Simulation summary

monoclinic ZrO2 (P21/c), interstitial C, net spin 0 μB at charge 0 and 1 μB at charge -1, in a metastable form at charge 0 / hybrid DFT (HSE06) (remark: one charge is never the lowest (negative U); from an extrapolated curve; such barriers missed their lab check, and real ones can be far lower) / electron capture barrier E_b (classical, CCD, initial charge state q = 0): 0.01 eV